formula & space group & case & functional & remark & specific surface energy [J m⁻²] \\
\hline
dicobalt phosphide (Co₂P) & Pnma & (110) surface plane & r2SCAN & - & 1.94 \\
hafnium copper antimonide Hf₅CuSb₃ & P6₃/mcm & (213̄0) surface plane & r2SCAN & - & 1.39 \\
rubidium tin phosphide RbSnP & P6₃mc & (0001) surface plane & r2SCAN+rVV10 & may be polar & 0.49 \\
Cu2CdGeTe3Se & Cm & (001) surface & r2SCAN+rVV10 & may be polar & 0.90 \\